Calculated properties

| Crystal | Case | Method | Remark | ⁷⁵As isotropic hfcc [MHz] | b(⁷⁵As) (anisotropic hf term, A∥ = a + 2b) [MHz] |
|---|---|---|---|---|---|
| cubic gallium monoarsenide | gallium vacancy defect next to a tellurium dopant on an arsenic site, charge -1, spin 1/2, about Cs symmetry, nucleus: As with 3 Ga at 2.45 Å, with the most spin | PBEsol on HSE06 geometries | sensitive to the k-mesh; the isotropic part lacks core polarization; in a test radical the isotropic part was over 25% off the all-electron value | 245 | 98.9 |